At the r2SCAN level, Fe6InGe in P4/mmm (constrained to the Fe6AlGe lattice) shows a total magnetic moment per atom of 1.83 μ_B/atom. At the r²SCAN+rVV10 level, FeMoS4Cl in P4/nmm shows a total magnetic moment per atom of 0.00 μ_B/atom. According to HSE06, K2SrMnV2O8 in P-3m1 has a total magnetic moment per atom of 0.36 μ_B/atom. According to r2SCAN, Ca2CoAlO6 in C2/m has a total magnetic moment per atom of 0.20 μ_B/atom. At the r2SCAN level, Fe5Co2Pt in R3m (+4.5% biaxial strain in the (0001) plane, other dimensions held) shows a total magnetic moment per atom of 2.40 μ_B/atom. At the r2SCAN level, V2Al5Fe in Cmmm shows a total magnetic moment per atom of 0.63 μ_B/atom. At the r2SCAN level, Eu2MgZnAl6 in C222 ((100) plane strained biaxially by +1.5%) shows a total magnetic moment per atom of 1.41 μ_B/atom. According to TM, FeNi4In5 in P4/mmm (remark: doubtful) has a total magnetic moment per atom of 0.22 μ_B/atom. At the rev-vdW-DF2 level, Zr4WMn5 in P4/mmm shows a total magnetic moment per atom of 0.14 μ_B/atom. According to HSE06, FeIrNiGa in F-43m has a total magnetic moment per atom of 1.38 μ_B/atom. According to vdW-DF2, Ag2VGaO4 in C2/m has a total magnetic moment per atom of 0.00 μ_B/atom. At the LDA+U level, LiMgFeO3 in Imm2 (+1.5% strain applied along the [001] axis) shows a total magnetic moment per atom of 0.00 μ_B/atom. At the LDA level, RuCo2NiIrAl5 in Amm2 shows a total magnetic moment per atom of 0.00 μ_B/atom. According to HSE06, CrPd12Zn3 in P4/mmm has a total magnetic moment per atom of 0.07 μ_B/atom. At the HSE06 level, Fe4PtPdNi2 in Cmmm shows a total magnetic moment per atom of 1.84 μ_B/atom. At the r2SCAN level, Y5Mo2O12 in C2/m (+3% strain applied along the [100] axis) shows a total magnetic moment per atom of 0.05 μ_B/atom. According to HSE06, BaPbMnZn2As2O2 in I4mm (remark: doubtful: the k-mesh, or the interpolation on it, may be too coarse) has a total magnetic moment per atom of 0.56 μ_B/atom. According to r2SCAN, MgNi2O5 in Cmcm (FM state) has a total magnetic moment per atom of 0.41 μ_B/atom. At the r2SCAN level, BaAg2IrF8 in P2/m (+4.5% biaxial strain in the (100) plane, other dimensions held) shows a total magnetic moment per atom of 0.08 μ_B/atom. According to PBEsol+D3(BJ), Pu2Rh2In in P4/mbm (+3% shear strain between [110] and [001]) has a total magnetic moment per atom of 1.96 μ_B/atom. According to HSE06, Gd2AgZn in P4/mmm has a total magnetic moment per atom of 3.83 μ_B/atom. According to LDA, TiNbCo5Ni in Pmm2 has a total magnetic moment per atom of 0.00 μ_B/atom. According to r2SCAN, FeSn2TaO8 in Immm (remark: not the ground state) has a total magnetic moment per atom of 0.42 μ_B/atom. At the PBEsol level, FeTi2S4 in F-43m ((111) plane strained biaxially by -1.5%) shows a total magnetic moment per atom of 0.00 μ_B/atom.